Calculations on Cd4SSe3 in Pmn21, no. 31 with Hartree-Fock yield a volume per atom of 30.3 Å3/atom.